the gas-phase reaction SiH3(NEtMe) → SiH2 + HNEtMe by r2SCAN-D4//PBE0-D3(BJ) (remark: not checked against measurements) → ΔH_298K for the reaction 286.5 kJ/mol
amorphous In-Ga-Zn oxide (In:Ga:Zn = 4:2:3), hydroxyl's O at an O vacancy holding two H (charge +2) by HSE06 on r2SCAN geometries (remark: such values missed their lab check; a learned potential made the glass) → mean abs(C_Q) of ¹⁷O over 6 sites 5.19 MHz, lowest absolute value of C_Q(¹⁷O) across 6 sites 2.51 MHz, maximum magnitude of the ¹⁷O quadrupolar coupling constant C_Q over 6 sites 6.71 MHz, 1σ scatter of absolute ¹⁷O C_Q values over 6 sites 1.58 MHz
glassy InGaZnO₄, O atom (bonded to 1 In and 2 Zn; 2.98 Å from the defect) at interstitial H (charge -1; as a hydroxyl; nearest metals Zn at 2.5 Å, Zn at 2.5 Å, Ga at 2.7 Å, In at 2.9 Å and Ga at 3.0 Å) by LAK on r2SCAN geometries (remark: such values missed their lab check; a learned potential made the glass; it may ionize in a larger cell; metals trap two of the electrons, and in HSE06 such forms are almost never as stable as charge +1) → ¹⁷O quadrupolar coupling constant C_Q 4.01 MHz
decomposition of surface-bound CH₃CH₂CH₂CH to surface-bound CH₃CH₂CH₂C and hydrogen adatom on Ru(0001) by r2SCAN+rVV10//rev-vdW-DF2 (remark: the same calculation in rev-vdW-DF2 missed its lab check) → Ea from the adsorbed reactant 0.01 eV
gas-phase reaction PH2(vinyl) → PH + C2H4 by ωB97M(2)//PBE0-D3(BJ) (remark: not checked against measurements; the products need a change of spin) → one-step enthalpy of the transition state relative to the reactants at 298 K 225.9 kJ/mol
Rh(111): cyclo[C(CHCH₃)CHCHCHCH]* → cyclo[C(CHCH₂)CHCHCHCH]* + H* by r2SCAN+rVV10//rev-vdW-DF2 (remark: not checked against measurements; the slab's lower magnetic state isn't used) → energy of reaction with all species adsorbed separately -0.24 eV
the gas-phase protolysis SiCl4 + HN(CH3)2 → SiCl3N(CH3)2 + HCl by transition-state theory with Eckart tunneling on PW6B95-D3(BJ)//ωB97X-D3(BJ) (remark: the same calculation in ωB97M-V missed its lab check on rates) → log₁₀ of the rate coefficient in cm³ molecule⁻¹ s⁻¹ at 100 °C in the high-pressure limit -20.2, log₁₀ of the rate coefficient in cm³ molecule⁻¹ s⁻¹ at 200 °C in the high-pressure limit -19.1, log₁₀ of the rate coefficient in cm³ molecule⁻¹ s⁻¹ at 300 °C in the high-pressure limit -18.3, log₁₀ of the rate coefficient in cm³ molecule⁻¹ s⁻¹ at 400 °C in the high-pressure limit -17.7
Σ77 (645)[11-2] symmetric tilt grain boundary in fcc Cu by RPBE (remark: not checked against measurements) → work of separation 1.83 J/m2
oxygen vacancy near the a-HfO₂/a-InGa₃Zn₂O₈ interface, 2.5 Å into the amorphous InGa3Zn2O8 from interface 1, at a site bonded to 2 Ga + 1 In by hybrid DFT (HSE06) (remark: one site in one model; the glass itself may hold the carrier; includes a wider rearrangement of the stack; a lower structure may be missing; this method missed its lab check; includes rebonding) → mass-weighted distortion ΔQ (+2/0) 20.7 amu^½ Å
an O vacancy in a stack of amorphous HfO2 between TiN(111) electrodes with 5.2 more O per nm², 1.6 Å from the electrode's outer plane at interface 2, at a site bonded to 3 Hf + 3 Ti, 8.6×10¹³ per cm² by DFT (r2SCAN) (remark: one site in one model) → electrons donated by the defect to the electrode (Bader) 0.59, minimum Ti–Ti separation across the vacancy 2.95 Å
m-zirconium oxide, chlorine–vacancy defect pair (ClO–VO), charge -2, spin 1/2, on the O site with 4 Zr at a mean 2.21 Å and the O site with 3 Zr at a mean 2.09 Å, about C1 symmetry, nucleus: Zr with 7 O at 2.05 to 2.40 Å, 5.65 Å from the atom with the most spin by r2SCAN on HSE06 geometries → integrated spin magnetization in the atom's Voronoi volume -0.021 electrons
CoSi₂ (cobalt disilicide) [#225], substrate-free layer, 1.24 nm thick, parallel to the (100) plane, 9 atomic layers, both faces Si-terminated, with 7.1 F atoms/nm² adsorbed in an ordered layer on the top face by PBEsol on rescaled r2SCAN geometries → density of states at the Fermi energy per conductor atom 0.413 states/(eV atom)
gas-phase ion-pair formation e⁻ + InMe2(acac) → InMe(acac)⁺ + CH3⁻ + e⁻, acac: acetylacetonato by PBE0-D3(BJ)//ωB97X-D3(BJ) (remark: not checked against measurements) → thermochemical reaction threshold ΔE(0 K) 8.55 eV
wurtzite AlN with O on 6.25% of the anion sites and compensating vacancies on 2.08% of the cation sites, (0001) film at -1% biaxial strain, Al47N45O3 cell by r2SCAN+rVV10 (remark: not checked against measurements) → static relative permittivity εr normal to c at constant strain 7.41, static k value along c at fixed strain 8.98
GaN(10-10) with all top-layer Ga and N atoms singly terminated by OH and H, respectively, etch step *Ga + *OH + HBr(g) → *Ga-Br + H2O(g) (HBr turning OH into H2O), 0.99 nm² cell by rev-vdW-DF2//r2SCAN+rVV10 (remark: not checked against measurements; a higher saddle may lie on the way; the saddle covers only a later part of the step) → activation energy Ea referenced to the path's starting point 0.30 eV, barrier height relative to the separated reactants -0.66 eV, effective activation energy Ea,eff (largest rise from any state to any subsequent state, desorption included) 0.64 eV
wurtzite aluminium nitride [#186], aluminum-site carbon (CAl), charge -1 by DFT (r2SCAN) → N Bader charge (mean of 3 atoms, 1.6 Å from defect centre) -1.92 e, Al Bader charge (mean of 2 atoms, 2.2 Å from defect centre) 2.40 e, Al Bader charge (mean of 2 atoms, 2.7 Å from defect centre) 2.39 e, N Bader charge (mean of 3 atoms, 2.9 Å from defect centre) -2.40 e, Al Bader charge (mean of 2 atoms, 3.1 Å from defect centre) 2.39 e, atoms-in-molecules (AIM) charge of one nitrogen atom 3.1 Å from the defect's center -2.32 e
alpha-aluminium oxide, carbon–nitrogen defect pair (CAl–NO), charge +1, spin 1/2, about C1 symmetry, nucleus: C with 2 O at 1.31 Å and 1 N at 1.33 Å, part of the defect, 1.33 Å from the atom with the most spin by hybrid DFT (HSE06) (remark: this charge is never the stable one) → smallest-magnitude principal value of the ¹³C hyperfine tensor -21.8 MHz, A(¹³C) principal value (second largest in magnitude) -26.9 MHz, largest-magnitude principal value of the ¹³C hyperfine tensor -29.6 MHz, core-polarization correction to the ¹³C Fermi-contact hyperfine coupling 0.59 MHz
one Sn atom on free-standing monolayer 1H-WS2 with one S vacancy in the upper face, where it lands from below by r2SCAN+rVV10 (remark: this method missed its lab check) → z − z_mid, with z_mid the mid-plane of the sheet -3.70 Å
α-cristobalite SiO₂(101) with a surface OCH₃ density of 4.9 nm⁻², reaction aniline → NHPh* + H* (by N-H scission, opening one of the surface's Si-O bonds), 1.63 nm² cell by rev-vdW-DF2//r2SCAN+rVV10 (remark: r2SCAN+rVV10 missed its lab check on barriers) → barrier height measured from the adsorbed state 2.12 eV, TS energy relative to separated reactants 1.55 eV
CH₂-bridged OSG (SiCOH) with CH₂ at 25% of the bridging sites (modeled as Si₃₂C₁₆O₄₈H₃₂), reaction Si-O + NH3 → Si-NH2 + H-O of one molecule with one Si-O bond, at one 1.62 Å bond picked for a low transition state, with the attacked Si bonded to 4 O, and the leaving O to 2 Si at an angle of 135° to the bond, before the molecule comes by r2SCAN+rVV10 (remark: the glass is a bond-switching model) → net charge on the attacked Si by Bader partitioning 3.27 e, AIM charge on the departing oxygen atom -1.64 e
gaseous BH3, name: borane by B2GP-PLYP-D3(BJ)//ωB97X-D3(BJ) → vertical ionization energy 13.15 eV, ionization energy (adiabatic) 11.86 eV
HfO₂ with the monoclinic P21/c structure, Al acceptors on 18.8% of the cation sublattice, O-site vacancies (4.69%) providing charge compensation, stress-free, one quasi-random Hf26Al6O61 cell by HSE06 on r2SCAN+rVV10 geometries (remark: not checked against measurements; the polar phase is strongly distorted) → E − E_Pca2_1 -101.7 meV per formula unit
gas-phase dissociative electron attachment e⁻ + SiCpF → SiCp⁻ (rearranged) + F by CCSD(T)//ωB97X-D3(BJ) (remark: not checked against measurements; a ground state's spin is unsure) → thermochemical reaction threshold ΔE(0 K) 5.55 eV
dissociation of adsorbed C₂H₂ into 2 adsorbed CH on Ir(111) at a Zn precoverage of 15.5 nm⁻², 1.03 nm² cell by harmonic transition-state theory on RPBE//rev-vdW-DF2 (remark: the saddle has no imaginary mode on a rigid slab) → log10 kf(200 °C) in s⁻¹ -10.9, log10 kf(300 °C) in s⁻¹ -6.7, log10 kf(400 °C) in s⁻¹ -3.8, log10 of the reverse reaction rate per site in s⁻¹ at unit coverages and 300 °C 9.3, log10 of the probability of reaction per surface impingement from the gas at 300 °C -23.2
bare TiN(100) surface, inhibitor layer of butyl(dimethylamino)dimethylsilane (bound by SiMe2(nBu)(NMe2) → SiC8H20N* + ½ H2), 1.78 nm² cell by rev-vdW-DF2//r2SCAN+rVV10 (remark: r2SCAN+rVV10 missed its lab check on layers' densities and losses; this layer may not form) → areal density at saturation (limit: no sites left, or further molecules bound more than 0.5 eV less strongly than the first) 1.7 molecules per nm²
the aqueous cleavage of the Si-N bond of Si(OH)3-NH2 (a cluster model of silicon nitride) by H3PO4, 3 further explicit waters, etchant at 1 mol/L, associative path by PBE0-D3(BJ)/SMD//B3LYP-D4 (remark: this method missed its lab check) → Gibbs free energy of the reactant complex relative to the separated reactants at 25 °C -14.6 kJ/mol, Gibbs free energy of the first transition state (Si-O bond formation) relative to the separated reactants at 25 °C -2.5 kJ/mol, ΔG(INT) vs. separated reactants (adduct, 25 °C) -35.0 kJ/mol, Gibbs energy of the Si–N cleavage transition state (TS2) at 25 °C measured from the reactants at infinite separation -7.8 kJ/mol, ΔG(separated reactants → product complex) at 25 °C -75.8 kJ/mol
the gas-phase reaction HfI4 + Si(NH2)(OSiH3)3 → Hf(NHSi(OSiH3)3)I3 + HI, second reactant: a molecular model of an amino group on oxide; surface modeled: silicon oxynitride by transition-state theory with Eckart tunneling on ωB97M-V//ωB97X-D3(BJ) (remark: not checked against measurements; the pair has a much lower bound form, so the molecule may stay on the site instead; another of the model's groups binds in the highest saddle, which may lie too low) → log₁₀ of the rate coefficient in cm³ molecule⁻¹ s⁻¹ at 100 °C in the high-pressure limit -19.4, log₁₀ of the rate coefficient in cm³ molecule⁻¹ s⁻¹ at 200 °C in the high-pressure limit -18.9, log₁₀ of the rate coefficient in cm³ molecule⁻¹ s⁻¹ at 300 °C in the high-pressure limit -18.6, log₁₀ of the rate coefficient in cm³ molecule⁻¹ s⁻¹ at 400 °C in the high-pressure limit -18.3
one W atom on free-standing pristine graphene, at 4% biaxial tension by rev-vdW-DF2 on r2SCAN+rVV10 geometries (remark: not checked against measurements; assumes that the spin changes freely) → cross-layer diffusion barrier starting at the landing site 3.19 eV
oxidative attack of H₂O₂ on the Si–Sn bond of the SiH₃–SnH₃ cluster model of SiGeSn in water, 3 further explicit waters, etchant at 1 mol/L, multistep oxidation by r2SCAN-D4/SMD//B3LYP-D4 (remark: this method missed its lab check; the change with temperature is unreliable) → log10 k (Eyring, per bond, k in s⁻¹, 80 °C, 1 M etchant) -1.5
splitting of Al(CH₃)₂ClI* into Al(CH₃)ClI* and CH₃* on the Al₃Ti(110) surface with aluminum as the outermost layer by harmonic transition-state theory on RPBE//rev-vdW-DF2 (remark: further bonds break past the saddle) → log10 kf(200 °C) in s⁻¹ 2.9, log10 kf(300 °C) in s⁻¹ 4.7, log10 kf(400 °C) in s⁻¹ 6.0, log10 of the reverse reaction rate per site in s⁻¹ at unit coverages and 300 °C 2.4
thermal ALD of RuSi on Ru/Si-terminated CsCl-type RuSi(110) from RuCp2, then SiHCl3, then H2, doses: 10 Pa for 2 s then 100 Pa for 10 s then 100 Pa for 10 s, with 5 s purges by a mean-field microkinetic model on optB88-vdW//rev-vdW-DF2 (worse than guessing on published processes) (remark: this model missed its lab check; growth from the precursor alone may be false; the model has no sink for the precursor's carbon, so any that stays limits growth; some by-products' volatility is assumed; self-limited growth, with solid C favoured; the amount may depend on the film's assumed reach) → net growth per cycle of ruthenium at a deposition temperature of 300 °C 0.94 atoms/nm², net growth per cycle of silicon at a deposition temperature of 300 °C 0.99 atoms/nm²
bare Si(100), with buckled dimers (p(2×2)), reaction SiMe3Cl → SiMe3* + Cl* (dissociative adsorption), 1.18 nm² cell by RPBE//r2SCAN+rVV10 (remark: r2SCAN+rVV10 missed its lab check on barriers) → ΔE‡ (from the adsorbed state) 0.45 eV, transition state energy with respect to the isolated reactants 0.48 eV, barrier for the reverse reaction 1.73 eV, overall energy barrier (largest rise from any state to a later one) 0.48 eV